Calculated properties

Crystal	Case	Method	Distance from H to Zr (the nearest Zr) [Å]	Stretching force constant between H and Zr (the nearest Zr) [eV/Å²]	Distance from H to Zr (the 2nd to 3rd nearest Zr) [Å]	Stretching force constant between H and Zr (the 2nd to 3rd nearest Zr) [eV/Å²]	Distance from H to O (the nearest O) [Å]	Stretching force constant between H and O (the nearest O) [eV/Å²]
monoclinic ZrO2	H(O) defect, 3-fold O site, q = +1	HSE06	2.11	1.6	2.19	0.3	2.43	2.0